Ta8MoGa2Sn (102) surface in C2/c, #15; r2SCAN; work function 3.98 eV
CoNi4 in I4/m, #87; r2SCAN; bulk modulus 219 GPa
MgCd2In2As2Se2S in Imm2, #44; r2SCAN; calculated least direct gap 0.75 eV
GaGe6As (112) surface in I-42m, #121; r2SCAN (remark: may be polar); surface energy 0.99 J/m²
K2AgAu2 in Imm2, #44; r2SCAN+rVV10; energy of formation -0.20 eV per atom
Sc3AlO in Pm-3m, #221, spin-orbit: if heavy; r2SCAN with the coupling to phonons; Sommerfeld coefficient γ in r2SCAN, with any correction for spin-orbit coupling 10.63 mJ/(mol K²)
Sc2In8O11 in I4/m, #87, temperature: 900, bands: hse06, carriers: electrons, doping: 19; AMSET without the carriers' screening of phonons (r2SCAN's bands fitted to HSE06's, with spin-orbit coupling); mobility of electrons at 900 K by AMSET 21 cm²/(V s); mobility of electrons at 900 K by AMSET along the second-best axis 16 cm²/(V s); share of polar phonons in the pure crystal's scattering of electrons at 900 K 96 %; rate at which polar phonons scatter electrons in the pure crystal at 900 K 268.3 per ps; mobility with 10¹⁹ electrons per cm³ at 900 K by AMSET 18 cm²/(V s); conductivity with 10¹⁹ electrons per cm³ at 900 K by AMSET 30 S/cm
PbInSeI in R3m; r2SCAN+rVV10; density 6.43 g/cm³; energy above competing phases 57 meV/atom; cohesive energy 3.01 eV/atom
Ni5Al6O14 in Pmma; r2SCAN; largest atomic moment 1.60 μB; magnetisation 0.00 T; lead of parallel spins over the best other order -121 meV per magnetic atom
CuMgF4 in C2/m, #12; r2SCAN+U; calculated band gap 3.11 eV
La3VO6 in Cmc21; r2SCAN+U (remark: the magnetic order is undecided); largest atomic moment 1.44 μB; magnetisation 0.15 T; lead of parallel spins over the best other order 0.0 meV per magnetic atom
rock-salt ThC; r2SCAN; bulk modulus 139 GPa [experiment: bulk modulus 109 GPa]
LaTcO5 in P4/nmm, #129; r2SCAN with independent particles and HSE06's gap, at 589 nm; birefringence at 589 nm, if that lies below the direct gap 0.168; refractive index at 589 nm, if that lies below the direct gap 2.20
Li4B3C5 in P-6m2, #187; r2SCAN; net moment 0.00 μB per atom
AuSbTe in P2_12_12_1, #19; r2SCAN+rVV10; lattice thermal conductivity in its best direction at 300 K by the Boltzmann equation in r2SCAN 2.35 W/(m K)
Cr5O12 in R-3, #148; r2SCAN+U; largest atomic moment 2.28 μB; magnetisation 0.00 T; lead of parallel spins over the best other order -16 meV per magnetic atom
WMoS4 in P-6m2, #187, temperature: 300; r2SCAN+rVV10; lattice thermal conductivity in r2SCAN with dispersion forces at 300 K in the best direction 142.8 W/(m K); mean lattice thermal conductivity with one isotope of each element at 300 K by the Boltzmann equation in r2SCAN 121.50 W/(m K); share of the heat-carrying phonons' scattering that is by four-phonon collisions at 300 K by the Boltzmann equation in r2SCAN 3.3 %; free path beyond which half of the heat is carried at 300 K by the Boltzmann equation in r2SCAN 271.1 nm; lattice thermal conductivity along a at 300 K by the Boltzmann equation in r2SCAN 142.82 W/(m K); lattice thermal conductivity along b at 300 K by the Boltzmann equation in r2SCAN 142.82 W/(m K)
HfGeO4 in Cmcm; r2SCANh, of the electrons alone, at long wavelengths; birefringence 0.114; refractive index 1.866
TiNbO4 in C2/m, #12; r2SCAN+U; shear modulus 105 GPa; Young's modulus 275 GPa
K2N in Fmmm, #69; optB86b-vdW; calculated band gap 0.00 eV
cubic antiperovskite Sr3SiO (211) surface; r2SCAN+rVV10; surface energy 0.91 J/m²
KGaTe2 in Cc, #9; r2SCAN+rVV10; energy of formation -0.83 eV per atom
YScTe2Se2 in C2/c, #15, temperature: 300; Boltzmann equation in PET-MAD, on a structure that the potential relaxed and DFT didn't; share of the lattice thermal conductivity that is tunnelling between modes at 300 K by the Boltzmann equation in a learned potential 18.69 %; share of the heat-carrying phonons' scattering that is by four-phonon collisions at 300 K by the Boltzmann equation in a learned potential 10.1 %; free path beyond which half of the heat is carried at 300 K by the Boltzmann equation in a learned potential 8.9 nm; lattice thermal conductivity along a at 300 K by the Boltzmann equation in a learned potential 0.97 W/(m K); lattice thermal conductivity along b at 300 K by the Boltzmann equation in a learned potential 0.59 W/(m K); lattice thermal conductivity along c at 300 K by the Boltzmann equation in a learned potential 0.90 W/(m K)
Ni2Be3Si in R-3m, #166; phonons alone in PBEsol, at 300 K; mean free path of electrons at 300 K 9.9 nm
AlNbO3 in P-1, #2; r2SCAN; shear modulus 77 GPa; Young's modulus 203 GPa
TlPbLaSi3O9 in P-1, #2; r2SCAN; density 5.72 g/cm³; energy above competing phases 10 meV/atom; cohesive energy 5.98 eV/atom
PtSnSe (010) surface in Pca2_1, #29; r2SCAN; surface energy 0.57 J/m²
Ba7HfTi6O21 in R3; r2SCAN; volume 13.2 Å³ per atom
MgTaN2 in P63/mmc; r2SCAN; density 9.39 g/cm³; energy above competing phases 68 meV/atom; cohesive energy 6.09 eV/atom; states at Fermi level 0.22 per eV per atom
CuPdO2 in P4_2/mmc, #131; r2SCAN+U; energy of formation -0.75 eV per atom
ScHf3N4 in P4/nmm; LDA; net moment 0.00 μB per atom
Sr3DyO4 in C2/m, #12; r2SCAN+rVV10, from the optical spectrum; plasma energy of the free electrons 3.91 eV